Computed values

Within r2SCAN+rVV10, the reaction Si2H6(g) → Si2H5* + H* (dissociative adsorption) at facing atoms of two dimer rows (bare Si and bare Si) on clean silicon (001) surface with a 2×1 reconstruction (lateral cell area of 2.36 nm²) (remark: a state with two lone dangling bonds may have a lower, spin-polarized form) is found to have a Si-Si internuclear distance across the new bond in the optimized product structure of 2.34 Å and a H-Si internuclear distance across the new bond in the optimized product structure of 1.49 Å.